{"formula": "CoCu6Al7", "sg": "P2/m", "xc": "r2SCAN", "remark": "doubtful", "G_VRH [GPa]": 56.12, "Young's modulus (Voigt–Reuss–Hill average) [GPa]": 149.0, "Poisson's ratio (Voigt–Reuss–Hill average)": 0.327, "longitudinal acoustic velocity (polycrystalline average) [km/s]": 6.085, "polycrystalline transverse sound velocity [km/s]": 3.082, "Debye characteristic temperature from elastic data [K]": 441.7}
{"formula": "Ta3WC3", "sg": "R3m", "xc": "MACE-MPA-0 (machine-learned potential)", "G_VRH [GPa]": 56.56, "Young's modulus (Voigt–Reuss–Hill average) [GPa]": 159.6, "elastic stiffness c11 [GPa]": 508.5, "elastic stiffness c12 [GPa]": 207.7, "elastic stiffness c13 [GPa]": 206.2, "elastic stiffness c33 [GPa]": 425.4}